Computed values

According to HSE06@PBE, a nanosheet of BiSbTe3 (space group P21/m, monoclinic) (layer count 1) has a calculated bandgap of 1.27 eV.

According to DFT-PBE, GaAlTeO6 (space group P-421m) has a calculated bandgap of 1.29 eV.